{"formula": "Cu_Rh at the Σ5 (310)[001] STGB of CsCl-type RhAl", "case": "preferred segregation site, areal solute density 1/0.84 nm⁻²", "xc": "r²SCAN", "shortest Cu-Al distance from the solute [Å]": 2.49, "shortest Cu-Rh distance from the solute [Å]": 2.52, "Bader charge of the Cu solute [e]": -0.68, "Voronoi volume of the Cu solute [Å³]": 14.2}